Simulation summary

## Hg2As3P (C2)
DFT-r2SCAN results
net spin moment: 0.00 Bohr magnetons per atom

## LaBiS3 (P21/c)
DFT-r2SCAN results
net spin moment: 0.00 Bohr magnetons per atom

## InGaF6 (Pn-3)
DFT-r2SCAN results
net spin moment: 0.00 Bohr magnetons per atom

## Ti2CoCuSn2 (P-4m2)
DFT-r2SCAN results
net spin moment: 0.00 Bohr magnetons per atom

## La15Al15HfSnO48 (R3)
DFT-r2SCAN results
net spin moment: 0.00 Bohr magnetons per atom

## WMoN4 (P-6m2)
DFT-r2SCAN results
net spin moment: 0.00 Bohr magnetons per atom

## Cd2AuGaTe4 (I-42m)
DFT-r2SCAN results
net spin moment: 0.00 Bohr magnetons per atom

## Fe4O5 (P21)
r²SCAN+U results
net spin moment: 0.00 Bohr magnetons per atom

## AlVAs2O6 (R3)
r²SCAN+rVV10 results
remark: the magnetic order is undecided
net spin moment: 0.20 Bohr magnetons per atom

## CdGe2Se (Pmm2)
DFT-HSE06 results
net spin moment: 0.00 Bohr magnetons per atom

## InAlSb2 (I-42d)
DFT-r2SCAN results
net spin moment: 0.00 Bohr magnetons per atom

## La5Mg2N6 (P63/mmc)
DFT-r2SCAN results
net spin moment: 0.00 Bohr magnetons per atom